First-principles data

When ordered MgS0.8Te0.2 (R3m) is calculated with DFT (PBEsol), the electron effective mass is 0.24 m_e.
We ran r2SCAN+D3(BJ) on InGa2PAs2 (P3m1) (uniaxial [1-100] strain of -3.6%) and found that its volume is 23 Å³/atom.
We ran DFT (r2SCAN) on ordered Ge0.5Si0.5O2 (P-6m2) (under 4 GPa) and found that its volume is 18 Å³/atom.
When Cs2Y2S3O (Pm) is calculated with PBE0@PBE, the theoretical smallest direct gap is 3.761 eV.
When ordered Mg0.5Zn0.5Se0.5Te0.5 (R3m) is calculated with PET-OMAD-S (machine-learned potential) (remark: without LO-TO splitting), the highest zone-center phonon is 242 cm-1.
We ran revPBE on La2YLuO6 (P3m1) (remark: doubtful) and found that its hole mass (harmonic mean over directions) is 3.972 m_e.
When Hg2ZnTe3 (C2) is calculated with DFT (PBE), the elastic Debye temperature is 125.5 K.
When ordered In0.4Ga0.6N (R3m) is calculated with GFN1-xTB (tight binding), the volume is 14 Å³/atom.